First-principles data

r²SCAN+rVV10 gives NaTaN2 (R-3m) a B0 of 151 GPa. r²SCAN+rVV10 gives KGaGe (P6₃/mmc) a B0 of 35 GPa.